pristine Mo(110), C atom (bonded to H and 2 C, and to Mo of the surface; C-C 1.44 to 1.47 Å, C-surface Mo 2.46 Å) of intact adsorbed thiophene, adsorbed at an areal density of 0.89/nm²
functional: r2SCAN ΔSCF on r2SCAN+rVV10 geometries
remark: its lab check passed, but had no case like this; at best metastable, as a reacted form is lower
C 1s core-level binding energy relative to E_F (calibrated against one experimental peak): 284.59 eV

Cu vacancy on Al-terminated θ-CuAl2(001), bulk-terminated, minimum-surface-energy termination
functional: DFT-r2SCAN
remark: not checked against measurements; its lowest form is Al vacancy plus Al on Cu's site
Vineyard prefactor: 50 THz
magnitude of the imaginary frequency at the transition state: 1.3 THz

the aqueous equilibrium C7H6NO4⁺ ⇌ C7H5NO4 + H⁺, ligand, in any protonation state: dipicolinate
functional: r2SCAN-D4/SMD//B3LYP-D4 with no outer waters and a literature proton hydration energy
remark: the same calculation in ωB97M-V/SMD missed its lab check; the method's mean absolute error on like measurements is 3.4 log units
pK_a at 25 °C: -3.1

rearranged bare monoclinic HfO2(001) after replacement of 2.8 O/nm² with 2 Br each, 1.05 nm² supercell
functional: r2SCAN+rVV10
remark: a rebuilt layer, which a real surface needn't reach
mean QTAIM (Bader) atomic charge of added Br bonded to 2 Hf: -0.64 e
average Br-Hf distance for added Br with 2 bonded Hf neighbors: 2.739 Å

cluster of 4 Pt atoms on Pt(111), before reaction with the surface
functional: r2SCAN+rVV10
remark: this method missed its lab check; the program warned about an electronic state
energy of the heaped or upright form less the flat-lying form: 0.53 eV

amorphous form of InGaZnO4, O atom (bonded to 2 In, 1 Ga and 1 Zn; 3.69 Å from the defect) at an O vacancy (charge 0; the missing O was bonded to 1 In and 3 Ga; nearest metals Ga at 1.8 Å, Ga at 2.3 Å, Ga at 2.3 Å, In at 2.4 Å and Ga at 3.6 Å)
functional: HSE06 on r2SCAN geometries
remark: such values missed their lab check; a learned potential made the glass; it may ionize in a larger cell
electric quadrupole coupling constant C_Q of the O-17 nucleus: 2.83 MHz

single gas-phase pair of neutral Ne and Ta atoms, spin-polarized (unrestricted), lowest state found
functional: scalar-relativistic r2SCAN
spin-squared expectation value ⟨S²⟩ at 0.6 Å: 0.75
spin-squared expectation value ⟨S²⟩ at 0.7 Å: 0.75
spin-squared expectation value ⟨S²⟩ at 0.8 Å: 0.75
spin-squared expectation value ⟨S²⟩ at 0.9 Å: 0.77
spin-squared expectation value ⟨S²⟩ at 1 Å: 0.76
spin-squared expectation value ⟨S²⟩ at 1.1 Å: 0.76

Sn adatom defect in free-standing monolayer WS2 (2H phase)
functional: rev-vdW-DF2
charge state with the lowest formation energy at midgap E_F: 0.00 e

4H-silicon carbide, P_Si-O_i pair, 4H polytype, charge +1, C1 symmetry, local vibrational mode: the 2nd highest of 3 found about its light atoms, mostly of atoms other than the defect's O and P, in a phonon gap
functional: DFT-r2SCAN
remark: the defect has a further local mode, which wasn't calculated
kinetic energy distribution (KED) fraction for one carbon atom 1.82 Å from the defect's phosphorus: 0.37
kinetic energy distribution (KED) fraction for one carbon atom 1.81 Å from the defect's phosphorus: 0.21
kinetic energy distribution (KED) fraction for one carbon atom 1.79 Å from the defect's phosphorus: 0.17
kinetic energy distribution (KED) fraction for one carbon atom 1.40 Å from the defect's oxygen: 0.02

bare RuAl(110), surface Ru atom (bonded to 6 Al and 4 Ru, and to Si of the adsorbate; level with the adsorbate-free surface's top heavy atom) beside reacted SiI4 (split into ISi (on Ru) and 3 × I (on Ru)), coverage 1.00 per nm²
functional: r2SCAN+rVV10
remark: other products may be lower
shortest Ru-Al bond distance: 2.54 Å
longest Ru-Al bond distance: 2.60 Å
smallest bonded Ru–Ru distance: 2.96 Å
longest Ru–Ru bond length: 3.04 Å
distance from surface Ru to the bonded Si atom of the adsorbate: 2.21 Å

t-phase ZrO2 (P42/nmc) with 12.5% Gd (cation-site basis) and 3.12% compensating O vacancies (O-site basis), epitaxial constraint: polar phase (111), biaxial strain 0%, orientation of lowest energy for this phase, 1 SQS, Zr28Gd4O62
functional: DFT-r2SCAN
remark: the same calculation in r2SCAN+rVV10 missed its lab check; the tetragonal cell is distorted, and is tetragonal only on average
direction-averaged clamped-strain static permittivity: 34.0
static permittivity normal to the film at fixed strain, with its fourfold axis at about 55° to the film's normal: 30.5
lowest principal static dielectric constant at constant strain: 30.0
intermediate principal low-frequency dielectric constant at constant strain, ionic plus electronic: 33.6
largest principal static dielectric constant at fixed strain: 38.4

gaseous BH(NEtMe), name: (ethylmethylamido)hydridoboron
functional: PBE0-D3(BJ)//ωB97X-D3(BJ)
remark: not checked against measurements
VIE: 7.55 eV
adiabatic ionisation energy: 6.30 eV

copper [Fm-3m, cubic], (3 3 -1) surface plane, non-reconstructed, misoriented from the (110) plane
functional: DFT-PBEsol
remark: not checked against measurements
surface formation energy: 1.85 J m⁻²

Sc3Ni4Si4 [Immm, orthorhombic], structure optimized with r2SCAN, axes chosen so that c > b > a
functional: DFT-r2SCAN
ballistic-limit conductance per cross-sectional area, current crossing the (111) plane: 0.377 ×10¹⁵ S/m²

wurtzite gallium nitride, Ca_Ga, q = -1, without phonon-carrier scattering, orientational average
functional: r2SCAN + T-matrix and Boltzmann transport
remark: this method missed its lab check on dopants that give free carriers; the defect's scattering is probably a little low
critical defect density n_c for a 10% loss of lattice thermal conductivity (LTC) at room temperature: 1e+19 per cm³
critical defect density n_c for a 50% loss of lattice thermal conductivity (LTC) at room temperature: 1.3e+20 per cm³

gas-phase reaction SbCl2(NiPr2) → SbCl2 + NiPr2
functional: r2SCAN-D4//PBE0-D3(BJ)
remark: not checked against measurements
bond dissociation enthalpy at 298 K: 209.9 kJ mol⁻¹